formula, symmetry, system, method, surface energy per unit area [J/m^2]
(011) ZrSc2N surface, Immm, terminated by half a plane of Zr over Sc, r2SCAN, 1.6
(010) Ho2ZnS2O14Te2 surface, P-1, terminated by O over O and OTe, r2SCAN, 0.4
(110) rock salt HgTe surface, Fm-3m, terminated by half a plane of HgTe over HgTe, r²SCAN+rVV10, 0.5
(100) OsSm3 surface, Pnma, terminated by 2 Sm over Os, r2SCAN, 1.0